Computed values

- IGZO [P2/m, no. 10], nearest-neighbor v_{Ga}–Mg_{Zn} pair, Ga and Zn ordered in rows, charge -3, atom: O with 1 Ga at 1.86 Å, 1 Mg at 1.96 Å, 1 Zn at 1.96 Å and 1 In at 2.42 Å, 2.0 Å from the defect: PBEsol ΔSCF on r2SCAN geometries (remark: such values missed their lab check) O 1s XPS chemical shift vs. the equivalent site in the defect-free crystal -1.63 eV, O 1s core-level binding energy shift relative to the average over O sites in the perfect crystal -1.53 eV